DFT results

- freestanding (101)-oriented HfO2 thin film 8 cation layers thick, cut from the ferroelectric orthorhombic Pca2_1 phase, polar axis: c, adsorbed H2O: 4 per face, cell area: 36 Å²: r²SCAN+rVV10 (remark: not checked against measurements; includes the effect of the field from its faces' net charge; it may have no barrier to the lower form; only metastable) surface excess stress per side of the slab, parallel to the 5.01 Å cell axis (negative if compressive) -1.48 N/m, half the slab's total excess 2D stress perpendicular to the 5.01 Å lattice vector (tensile positive) -0.97 N/m, magnitude of the excess shear stress per face along the 5.01 Å cell edge 0.73 N/m